We ran LDA on a neutral zinc vacancy defect (next to 12 Zn) in RhZn7 (No. 225) (periodic cell with 32 atoms) and found that its N(E) within ~0.4 eV of E_F is 0.366 states/eV per atom.
When a neutral Sc interstitial in Sc2Pt4AlSi3 (P-4m2) (40-atom cell, from the pure elements) is calculated with PET-OMat-S (machine-learned potential), the energy of formation is 2.2 eV.
We ran rVV10 on neutral antisite vanadium on the zirconium sublattice (4-fold site) in Zr2VS4Te2 (No. 8) (periodic cell with 27 atoms) and found that its N(E) within ~0.4 eV of E_F is 0.486 states/eV per atom, its spin polarisation of the electronic states near the Fermi level is 54.29 %, its net μ_spin per cell is 4.874 μ_B and its largest local magnetic moment (spin contribution) is 1.261 μ_B.
We ran HSE06 on gold substituting for platinum (site 1 of 3) in monoclinic Pt3Si (1 in every 24 substituted) and found that its N(E) within ~0.4 eV of E_F is 0.205 states/eV per atom.
When the (100) surface plane of Ti2NbAl5 (No. 139) (t_film = 7.8 Å) is calculated with r2SCAN, the E_surf is 1.8 J/m2.
We ran r2SCAN on the (110) surface of HgGeSb2 (I-42d) (9.0 Å film) (remark: doubtful: the gap is so narrow that the bands may be crossed or inverted) and found that its calculated min. direct gap is 0.446 eV.
We ran LDA on Ti3VC3 (No. 63) and found that its N(E) within ~0.4 eV of E_F is 0.466 states/eV per atom.
When Na2BeGeCl6 (R3) is calculated with PBEsol, the conduction-band effective mass is 1.29 m0.